DFT results

bare wurtzite ZnO(10-10), Si atom (in SiH3; bonded to 3 H, and to O of the surface) of reacted SiH4 (split into SiH3 (on O) and H (on Zn)), coverage 0.75 per nm² by PBEsol ΔSCF on r2SCAN+rVV10 geometries (remark: its lab check passed, but had no case like this; other products may be lower) → Si 2p3/2 BE (vs. E_vac of the adsorbate-free surface, one-point calibration to experiment) 106.57 eV
pristine (001) facet of C54-type TiSi2, surface Si atom (bonded to 2 Si and 4 Ti, and to S of the adsorbate; level with the adsorbate-free surface's top heavy atom) beside intact adsorbed SO2, surface coverage 0.64 nm⁻² by RPBE ΔSCF on r2SCAN+rVV10 geometries (remark: its lab check passed, but had no case like this; the thin slab distorts; the surface is metastable, as it has a lower form; at best metastable, as a reacted form is lower) → Si 2p3/2 core-level binding energy relative to EF (calibrated against one experimental peak) 99.46 eV, Si 2p3/2 core-level shift with respect to the substrate line 0.38 eV